Calculations on ordered HfS₁.₂₅Se₀.₇₅ [Cm] with PBEsol yield a D_calc of 6.682 g/cm^3, a mean NN distance of 2.558 angstrom, an a of 12.55 angstrom, a cell length b of 7.390 angstrom, a c of 7.256 angstrom and a cell angle beta (conventional cell) of 124.8 degrees.

When unstrained InSb (zincblende, F-43m) is measured, the bulk modulus is 46.5 GPa (ultrasonic). Calculations on InSb (indium antimonide) (with the lattice vectors of GaSb) with PBE yield a compression modulus of 87 GPa.

Calculations on ordered Ge₀.₃Si₀.₇ [Imm2] (biaxially strained by +3% in the (001) plane, cell otherwise fixed) with PBE yield a directional harmonic mean hole mass ⟨1/mh*⟩⁻¹ of 0.139 mₑ, an E_strain of 21.25 meV per atom and a mean biaxial stress (tension positive) of 4.967 GPa.

With LDA, we obtain for HgZn₂S₃ (mercury zinc sulfide) [P3m1] (remark: doubtful: it includes the strain energy of another functional's geometry) an enthalpy of formation of -0.6 eV/atom.